Computed values

Crystal  System  Theory  Remark  Total electron ionization cross section at 12 eV [Å²]  Total electron ionization cross section at 15 eV [Å²]  Total electron ionization cross section at 20 eV [Å²]  Total electron ionization cross section at 30 eV [Å²]  Total electron ionization cross section at 50 eV [Å²]  Total electron ionization cross section at 70 eV [Å²]
gaseous HfCl3(OAc)  name: (acetato)trichlorohafnium  binary-encounter-Bethe (BEB) theory on G0W0 levels//ωB97X-D3(BJ)  not checked against measurements  0.0844  2.37  7.11  13.9  19.7  21.1
gaseous BCl2(hfac)  name: dichloro(hexafluoroacetylacetonato)borane  binary-encounter-Bethe (BEB) theory on G0W0 levels//ωB97X-D3(BJ)  not checked against measurements  0.209  1.83  5.72  13.4  21.5  24.3
gaseous HONO  name: nitrous acid  binary-encounter-Bethe (BEB) theory on G0W0 levels//ωB97X-D3(BJ)  not checked against measurements  0.0203  0.254  0.967  2.47  4.08  4.70
gaseous As(CF3)3  name: tris(trifluoromethyl)arsine  binary-encounter-Bethe (BEB) theory on G0W0 levels//ωB97X-D3(BJ)  not checked against measurements  0.0399  0.488  2.40  7.67  13.7  16.4
gaseous Si(OH)(OtBu)3  name: tris(tert-butoxy)(hydroxy)silane  binary-encounter-Bethe (BEB) theory on G0W0 levels//ωB97X-D3(BJ)  not checked against measurements  0.676  4.47  14.3  29.0  41.6  44.6
gaseous CrOCl3  name: trichlorooxochromium  binary-encounter-Bethe (BEB) theory on G0W0 levels//ωB97X-D3(BJ)  not checked against measurements  0.0665  1.52  4.94  9.52  13.4  14.3
gaseous MoO2Cl(OtBu)  name: (tert-butoxo)chlorodioxomolybdenum  binary-encounter-Bethe (BEB) theory on G0W0 levels//ωB97X-D3(BJ)  not checked against measurements  0.134  1.92  6.95  14.4  21.0  22.9
gaseous TeF3  name: tellurium trifluoride  binary-encounter-Bethe (BEB) theory on G0W0 levels//ωB97X-D3(BJ)  not checked against measurements  0.0726  0.362  1.67  4.02  6.40  7.30
gaseous YCl3(NMe3)  name: trichloro(trimethylamine)yttrium  binary-encounter-Bethe (BEB) theory on Hartree-Fock orbitals with an ωB97M-V threshold  not checked against measurements  0.161  2.76  7.87  15.1  21.2  22.6
gaseous SiH3Br  name: bromosilane  binary-encounter-Bethe (BEB) theory on G0W0 levels//ωB97X-D3(BJ)  not checked against measurements  0.273  1.54  3.88  6.82  8.65  8.70
gaseous NbF4(NEtMe)  name: (ethylmethylamido)tetrafluoroniobium  binary-encounter-Bethe (BEB) theory on G0W0 levels//ωB97X-D3(BJ)  not checked against measurements  0.165  0.855  4.39  10.5  16.3  18.4